Crystal, Symmetry, Method, Result
SnTa2Te4, #14, r2SCAN+rVV10, 5s-projected electron count per Sn site in the occupied bands 1.4; Sn 5s-band center vs. E_F (occupied states) -8.35 eV; 5p-projected electron count per Sn site in the occupied bands 2.6; 5d-projected electron count per Ta site in the occupied bands 4.2; Ta 5d-band center vs. E_F (occupied states) -2.93 eV; 5s-projected electron count per Te site in the occupied bands 1.8
AgCuPt, #156, r2SCAN, 5d-projected electron count per Pt site in the occupied bands 9.1; Pt 5d-band center vs. E_F (occupied states) -3.23 eV; 3d-projected electron count per Cu site in the occupied bands 9.8; Cu 3d-band center vs. E_F (occupied states) -2.42 eV; 4d-projected electron count per Ag site in the occupied bands 9.8; Ag 4d-band center vs. E_F (occupied states) -4.93 eV
Ag3Al2F9, #167, r2SCAN, 4d-projected electron count per Ag site in the occupied bands 10; Ag 4d-band center vs. VBM (occupied states) -0.35 eV; 3p-projected electron count per Al site in the occupied bands 0.5; Al 3p-band center vs. VBM (occupied states) -4.86 eV; 2p-projected electron count per F site in the occupied bands 5.7; F 2p-band center vs. VBM (occupied states) -3.66 eV
C20H18F4N2NiO6, #2, r2SCAN+rVV10, 2p-projected electron count per N site in the occupied bands 3.6; N 2p-band center vs. VBM (occupied states) -4.84 eV; 1s-projected electron count per H site in the occupied bands 0.6; H 1s-band center vs. VBM (occupied states) -5.81 eV; 3d-projected electron count per Ni site in the occupied bands 8.3; Ni 3d-band center vs. VBM (occupied states) -1.30 eV
Cr2MoNi9, #123, r2SCAN, 4d-projected electron count per Mo site in the occupied bands 5.4; Mo 4d-band center vs. E_F (occupied states) -3.78 eV; 3d-projected electron count per Cr site in the occupied bands 5.1; Cr 3d-band center vs. E_F (occupied states) -2.27 eV; 3d-projected electron count per Ni site in the occupied bands 8.8; Ni 3d-band center vs. E_F (occupied states) -2.27 eV
C4CaCr4, #87, r2SCAN, 3d-projected electron count per Cr site in the occupied bands 5.1; Cr 3d-band center vs. E_F (occupied states) -2.79 eV; 2p-projected electron count per C site in the occupied bands 3.3; C 2p-band center vs. E_F (occupied states) -4.20 eV
TbPd2Ga, Pnma, r2SCAN, 4p-projected electron count per Ga site in the occupied bands 2.3; Ga 4p-band center vs. E_F (occupied states) -2.91 eV
EuTc(PO4)2, C2/m, r2SCAN, 5d-projected electron count per Eu site in the occupied bands 0.8; Eu 5d-band center vs. E_F (occupied states) -6.05 eV; 4f-projected electron count per Eu site in the occupied bands 6.7; Eu 4f-band center vs. E_F (occupied states) -0.43 eV; 4d-projected electron count per Tc site in the occupied bands 4.9; Tc 4d-band center vs. E_F (occupied states) -4.38 eV
Cu2ICl3, Pm, r2SCAN+U+rVV10, 3d-projected electron count per Cu site in the occupied bands 9.5; Cu 3d-band center vs. VBM (occupied states) -3.87 eV; 5p-projected electron count per I site in the occupied bands 5.2; I 5p-band center vs. VBM (occupied states) -2.39 eV; 3p-projected electron count per Cl site in the occupied bands 5.5; Cl 3p-band center vs. VBM (occupied states) -3.23 eV
CdMn2O14P4, #2, r2SCAN+U, 2p-projected electron count per O site in the occupied bands 5.1; O 2p-band center vs. VBM (occupied states) -3.50 eV
C14H8Cu2N14, #14, r2SCAN+rVV10, 3d-projected electron count per Cu site in the occupied bands 9.2; Cu 3d-band center vs. VBM (occupied states) -2.30 eV; 2p-projected electron count per C site in the occupied bands 2.4; C 2p-band center vs. VBM (occupied states) -5.02 eV; 2p-projected electron count per N site in the occupied bands 3.8; N 2p-band center vs. VBM (occupied states) -4.00 eV
InTiZr2, #12, r2SCAN, 4d-projected electron count per Zr site in the occupied bands 3.1; Zr 4d-band center vs. E_F (occupied states) -1.43 eV; 3d-projected electron count per Ti site in the occupied bands 2.8; Ti 3d-band center vs. E_F (occupied states) -1.09 eV; 5s-projected electron count per In site in the occupied bands 1.1; In 5s-band center vs. E_F (occupied states) -6.12 eV
Nb6PdRu, #139, r2SCAN, 4d-projected electron count per Nb site in the occupied bands 4.2; Nb 4d-band center vs. E_F (occupied states) -2.21 eV; 4d-projected electron count per Ru site in the occupied bands 7.3; Ru 4d-band center vs. E_F (occupied states) -2.82 eV; 4d-projected electron count per Pd site in the occupied bands 9.1; Pd 4d-band center vs. E_F (occupied states) -4.15 eV
AsK2, #166, r2SCAN+rVV10, 3p-projected electron count per K site in the occupied bands 6.0; K 3p-band center vs. VBM (occupied states) -15.18 eV; 4s-projected electron count per As site in the occupied bands 1.7; As 4s-band center vs. VBM (occupied states) -9.56 eV; 4p-projected electron count per As site in the occupied bands 4.4; As 4p-band center vs. VBM (occupied states) -1.45 eV
NaAl(CN2)2, Pbcn, r2SCAN, 3p-projected electron count per Al site in the occupied bands 1.0; Al 3p-band center vs. VBM (occupied states) -5.80 eV; 2p-projected electron count per C site in the occupied bands 1.9; C 2p-band center vs. VBM (occupied states) -4.83 eV; 2p-projected electron count per N site in the occupied bands 4.1; N 2p-band center vs. VBM (occupied states) -3.50 eV
Al(HPO4)(H2PO4)·4H2O, #4, r2SCAN+rVV10, 3p-projected electron count per Al site in the occupied bands 0.8; Al 3p-band center vs. VBM (occupied states) -5.01 eV; 1s-projected electron count per H site in the occupied bands 0.4; H 1s-band center vs. VBM (occupied states) -6.79 eV; 3p-projected electron count per P site in the occupied bands 1.1; P 3p-band center vs. VBM (occupied states) -5.06 eV